With r²SCAN+U, we obtain for the (021) surface of Fe2O(SO4)2 [Cmce] a surface energy of 0.66 J m⁻².
With strained cells' stresses (r²SCAN+rVV10), we obtain for Rb2Sn2S3 [P21/c] (temperature: 600, bands: hse06, carriers: holes, doping: 19) a longitudinal elastic constant supplied to AMSET of 29 GPa.
With r²SCAN+rVV10, we obtain for kesterite ZnCu2SiTe4 a net spin moment of 0.00 μ_B/atom.
With DFT-r2SCAN, we obtain for InY2Ge2 [#127] a mean atomic volume of 22.8 Å3/atom.
Calculations on ZnYPO(10-14) [#166] with r²SCAN+rVV10 yield a surface energy of 0.86 J m⁻².
With Slack's formula on r²SCAN's elastic constants, we obtain for AuKSe2 [#127] a Slack-model lattice thermal conductivity κ_L at 300 K of 0.878 W m-1 K-1.
With Boltzmann equation in the hybrid HSE06, we obtain for Fe3CaSi4O12 [#4] (temperature: 300) (remark: without scattering by spins) a HSE06-BTE ⟨κ_l⟩ at 300 K of 3.86 W m-1 K-1, a HSE06 lattice thermal conductivity along the least conductive direction at 300 K of 2.98 W m-1 K-1 and a κ_L anisotropy (max/min) at 300 K from the HSE06 phonon BTE of 1.88.
Calculations on In2Ba4O7 [#14] with r²SCAN with the gap of HSE06, with independent particles yield a largest principal static electronic refractive index n(0) of 1.97 and an effective single-oscillator energy of 8.4 eV.